## H-decorated N dangling bond with two Si neighbours near the interface of Si₃N₄ on the polar surfaces of GaN, 3.3 Å into the amorphous Si3N4 from interface 1, the Ga face, (0001), of GaN against Si3N4
DFT-r2SCAN results
remark: one site in one model; this method missed its lab check
N-H bond distance, charge state 0: 1.012 Å
harmonic wavenumber of the N-H stretching vibration for charge state 0: 3518 cm^-1
anharmonic N–H stretching frequency, charge state 0: 3350 cm^-1
harmonic ν(N-D) at q = 0: 2571 cm^-1
anharmonic N-D stretching frequency, charge state 0: 2481 cm^-1